First-principles data

PBEsol gives rutile TiO2 with 2 La for Ti and 1 O vacancy in 16 formula units (lowest arrangement found, stress-free, space group P1, the ideal rutile cell's axes a ≤ b) (remark: not checked against measurements; the rutile cell is partly reconstructed; the rutile cell can't hold a distortion that may lower it) a largest deviation of a cell angle from 90° of 4.6 degrees.